When In$_6$Cu$_7$ (space group R$\bar{3}$m) is calculated with PBEsol (remark: without LO-TO splitting), the highest phonon wavenumber at q = 0 (without LO–TO splitting) is 223 cm⁻¹.

When Al$_2$Sr$_3$Ge$_4$(110) surface (space group C2/m) (7.9 Å thick film) is calculated with HSE12, the computed E$_g$ is 0.25 eV.

We ran LDA on Bi substituting for Zn in Cu2ZnSiS4 (space group Pmn21) (1 in 4) and found that its total magnetic moment per cell is 1 μB and its maximum local spin moment is 0.483 μB.

When palladium incorporated on the platinum sublattice in CuPtRhNb (space group I$\bar{4}$m2) (1 of 8 replaced) is calculated with r2SCAN, the cell parameter a is 3.934 Å, the lattice constant c is 7.477 Å, the average nearest-neighbor distance at the 12-coordinate dopant site is 2.735 Å and the volume change per atom is -0.086 %.

When a 2D sheet of Re$_2$SSe$_2$Te (space group P$\bar{1}$) (1 layer thick) is calculated with rev-vdW-DF2, the CBM depth below vacuum is 3.88 eV.

When MgRh2Si (space group Fm-3m) is calculated with r2SCAN, the density of states within about 0.4 eV of the Fermi energy is 0.343 states/eV per atom.

When PbO$_2$ (space group C2/m) is calculated with PBEsol, the formation energy is -0.85 eV per atom. As measured, PbO2 (tetragonal, P42/mnm) has a formation enthalpy of -277 kJ/mol.

When GaAl$_3$In$_2$Te$_5$Se (space group Cm) is calculated with r2SCAN+D3(BJ), the formation energy is -0.49 eV per atom.

We ran rev-vdW-DF2 on Sn$_2$CaS$_3$(110) surface (space group I4/mmm) (11.4 Å thick film) (remark: doubtful: it includes the strain energy of another functional's geometry) and found that its surface energy is 0.34 J/m^2.

We ran HSE06 on InAg$_2$Sr$_2$ (space group C2/c) and found that its density of states within about 0.2 eV of the Fermi energy is 0.526 states/eV per atom.

When CuLuAs$_2$(100) surface (space group P4/nmm) (9.5 Å thick film) is calculated with r2SCAN+SOC (remark: doubtful: it includes the strain energy of another functional's geometry), the surface energy is 1.24 J/m^2.

When In$_6$GaAlN$_6$As$_2$ (space group Cm) is calculated with r2SCAN+rVV10, the power reflection coefficient at 589 nm is 24.63 %, the RI at 589 nm is 2.938, the extinction coefficient k at 589 nm is 0.292, the RI at 193 nm is 2.066 and the extinction coefficient k at 193 nm is 1.681.

When the (100) surface of Ca2CdAsBi (space group Cmc21) (4.5 Å film) is calculated with HSE06, the VBM depth below vacuum is 3.99 eV.

When BeNaP(11$\bar{2}$0) surface (space group P6$_3$/mmc) (9.2 Å thick film) is calculated with PBEsol, the CBM depth below vacuum is 3.05 eV.

When Ga$_3$V$_5$(100) surface (space group I$\bar{4}$m2) (3.6 Å thick film) is calculated with HSE06, the computed E$_g$ is 0.00 eV.

When Ni substituting for V in B2 VRu (space group Pm-3m) (1 in 16) is calculated with HSE06, the ΔE$_{sub}$ is -1.07 eV.